Computed values

Cd2MgS3 in Imm2, #44 / r2SCAN / strongest infrared line 240 cm-1 / strongest infrared line's intensity 366 km/mol / total infrared intensity 1857 km/mol / highest polar longitudinal frequency 376 cm-1
ilmenite-type MnSnO3 in R-3 / r2SCAN+U and HSE06 / strongest infrared line 442 cm-1 / strongest infrared line's intensity 1023 km/mol / total infrared intensity 3307 km/mol / highest polar longitudinal frequency 648 cm-1
Cs2ZnI4 in Pnma / r2SCAN+rVV10 and r2SCAN / strongest infrared line 183 cm-1 / strongest infrared line's intensity 85.4 km/mol / total infrared intensity 370 km/mol / highest polar longitudinal frequency 194 cm-1
aravaipaite (Pb3AlF9·H2O) in P-1, #2 / r2SCAN / strongest infrared line 3494 cm-1 / strongest infrared line's intensity 1245 km/mol / total infrared intensity 7591 km/mol / highest polar longitudinal frequency 3510 cm-1
YNa3Br6 in P2_1/c, #14 / r2SCAN+rVV10 and r2SCAN / strongest infrared line 194 cm-1 / strongest infrared line's intensity 190 km/mol / total infrared intensity 1308 km/mol / highest polar longitudinal frequency 241 cm-1
ZnCdSe2 in P3m1, #156 / r2SCAN+rVV10 and r2SCAN / strongest infrared line 182 cm-1 / strongest infrared line's intensity 298 km/mol / total infrared intensity 650 km/mol / highest polar longitudinal frequency 240 cm-1
Na2Sb4O7 in C2/c, #15 / r2SCAN / strongest infrared line 283 cm-1 / strongest infrared line's intensity 1090 km/mol / total infrared intensity 9140 km/mol / highest polar longitudinal frequency 728 cm-1
GaPO2S2 in C2 / r2SCAN / strongest infrared line 964 cm-1 / strongest infrared line's intensity 1072 km/mol / total infrared intensity 3964 km/mol / highest polar longitudinal frequency 1091 cm-1
BiNb3P6O24 in R3, #146 / r2SCAN / strongest infrared line 916 cm-1 / strongest infrared line's intensity 11175 km/mol / total infrared intensity 54567 km/mol / highest polar longitudinal frequency 1252 cm-1
GaCuSrF6 in C2, #5 / r2SCAN / strongest infrared line 465 cm-1 / strongest infrared line's intensity 280 km/mol / total infrared intensity 1876 km/mol / highest polar longitudinal frequency 558 cm-1
Mg3TeO6 in R3, #146 / r2SCAN / strongest infrared line 454 cm-1 / strongest infrared line's intensity 1229 km/mol / total infrared intensity 6114 km/mol / highest polar longitudinal frequency 771 cm-1
NbOF3 in P212121 / r2SCAN / strongest infrared line 668 cm-1 / strongest infrared line's intensity 553 km/mol / total infrared intensity 4215 km/mol / highest polar longitudinal frequency 1008 cm-1
AgNiCoF6 in C2/c / r2SCAN+U and HSE06 / strongest infrared line 387 cm-1 / strongest infrared line's intensity 625 km/mol / total infrared intensity 2516 km/mol / highest polar longitudinal frequency 555 cm-1
Ge2TeS2 in Cc, #9 / r2SCAN+rVV10 and r2SCAN / strongest infrared line 277 cm-1 / strongest infrared line's intensity 545 km/mol / total infrared intensity 1369 km/mol / highest polar longitudinal frequency 417 cm-1
wurtzite MnSe / r2SCAN and HSE06 / strongest infrared line 214 cm-1 / strongest infrared line's intensity 216 km/mol / total infrared intensity 337 km/mol / highest polar longitudinal frequency 259 cm-1
PdSb2F12 in P-1, #2 / r2SCAN+rVV10 and r2SCAN / strongest infrared line 487 cm-1 / strongest infrared line's intensity 508 km/mol / total infrared intensity 2895 km/mol / highest polar longitudinal frequency 718 cm-1